Computed values

Within r2SCAN meta-GGA, MgSnSiO5 in C2/c (remark: has imaginary modes; without LO-TO splitting) is found to have a highest zone-center phonon of 980 cm⁻¹.
Ca3V2O3S4 in P63 was studied in r2SCAN meta-GGA, where its mean phonon frequency equals 271 cm-1, its Debye temperature of the mean phonon frequency equals 520 K, its widest phonon gap equals 313 cm-1, its zero point energy equals 50.4 meV/atom and its isochoric specific heat at 298 K equals 0.637 J/(g K).